At the harmonic transition-state theory on r²SCAN+rVV10//rev-vdW-DF2 level, the reaction HCOOH* → HCO* + OH* on Ru(0001) precovered with 2.9 tmm per nm² (1.02 nm² cell, tmm: trimethylenemethane) (remark: the same calculation in rev-vdW-DF2 missed its lab check on clean surfaces' barriers) shows a log10(k_f/s⁻¹) at 200 °C of 10.9, a log10(k_f/s⁻¹) at 300 °C of 11.3 and a log10(k_f/s⁻¹) at 400 °C of 11.6.